Computed values

PaP2 [P4/nmm], Sr substituting for Pa, 1 in 8
functional: DFT-HSE06
remark: doubtful: it includes the strain energy of another functional's geometry
substitution energy: 1.47 eV

LaYNi<sub>2</sub>Ge<sub>4</sub> (lanthanum yttrium nickel germanide) [C2], Sb<sub>Ge</sub> (site 1 of 4), 1 of 16 replaced
functional: BEEF-vdW
density of states within about 0.4 eV of the Fermi level: 0.440 states/eV per atom

hafnium trisulfide [P2<sub>1</sub>/m], Y<sub>Hf</sub>, 1 of 8 replaced
functional: r²SCAN+D3(BJ)
net spin moment of the cell: 1 μB
largest spin moment on one atom: 0.069 μB

TiTa<sub>2</sub>NbC<sub>3</sub> (titanium tantalum niobium carbide) [R3m], Ti<sub>Ta</sub> (q = 0) (site 1 of 2), cell size N<sub>atoms</sub> = 28
functional: DFT-PBEsol
density of states within about 0.4 eV of the Fermi level: 0.515 states/eV per atom

CaZnPH [P6<sub>3</sub>mc]
functional: HISS
mean electron mass: 0.39 m_e

ordered BeSe<sub>0.5</sub>Te<sub>0.5</sub> [I-42d]
functional: rSCAN
remark: doubtful
mean electron mass: 0.34 m_e

Pt<sub>2</sub>AgSe<sub>4</sub> (platinum silver selenide) [P2/m], Pt<sub>Ag</sub> (q = 0), 28-site supercell, all Δμ = 0 relative to the elemental phases
functional: DFT-r2SCAN
defect formation energy: 0.85 eV

GaAl<sub>2</sub>As<sub>3</sub> (gallium aluminum arsenide) [Pmn2<sub>1</sub>], (100) facet, 10.0 Å thick film
functional: DFT-PBEsol
surface energy: 0.78 J/m2